Calculated properties

1. α-Sr2Cu(BO3)2, (1 0 -1) surface, terminated by O (out of BO) over Sr, B (out of BO) and O: r²SCAN depth of empty surface states below the conduction band minimum 0.94 eV, directionally averaged tensile surface stress -0.2 N/m
2. SiGe, Zr migration by the interstitial mechanism, ordered zinc-blende, charge +1, unpaired electrons: 3: RPA+ on HSE06's orbitals (remark: If the spin changes on the way, to 1 unpaired electrons, the barrier in r2SCAN could be as low as 1.99 eV; If the spin changes on the way, to 1 unpaired electrons, the barrier in HSE06 could be as low as 2.05 eV) ΔEm for three-dimensional migration 2.47 eV
3. GaP, V_P-S_P associate: HSE (remark: S_P–v_P can rearrange into a lower defect) total magnetisation (charge state +2) 0 μ_B
4. GaN, F_i-Be_Ga associate: HSE (remark: Be_Ga–F_i(+1) can rearrange into a lower defect; Be_Ga–F_i can rearrange into a lower defect) (0/+1) level relative to the valence band maximum 0.16 eV, (0/+1) level's depth below the conduction band minimum 3.04 eV
5. InGaZnO4 (P2/m), Hf on In's site next to Zn on Ga's site, an ordered alloy: HSE complex binding energy (Fermi energy at the valence band edge, positive = bound) 0.07 eV, complex binding energy (Fermi energy at mid-gap, positive = bound) 0.36 eV, complex binding energy (Fermi energy at the conduction band edge, positive = bound) 0.36 eV, complex binding energy (neutral pair from neutral constituents, positive = bound) 2.73 eV
6. Pb2O3 (R-3, no. 148), (0001) surface, terminated by Pb over 3 O, from the bulk band edges: HSE electron affinity 2.80 eV
7. skutterudite Co2Ge3S3, (01-12) surface, terminated by S over Ge and, on the other side, terminated by Ge2S2 over Co2GeS: r²SCAN averaged surface energy E_surf 1.27 J/m^2, azimuthally averaged mean surface stress (tensile > 0) -0.3 N/m
8. CsFe3(SeO3)2F6 (P-3m1), (11-22) surface, ending in O over half a plane of F, O, half a plane of Se, Fe, half a plane of F, F, O, O, CsFe and O: r2SCAN+U specific surface energy 0.64 J/m^2